Task: estimate the MACE-MPA-0 (machine-learned potential) result for InAlWO6 (space group P-31c).
Answer: mean atomic volume 11.4 Å^3/atom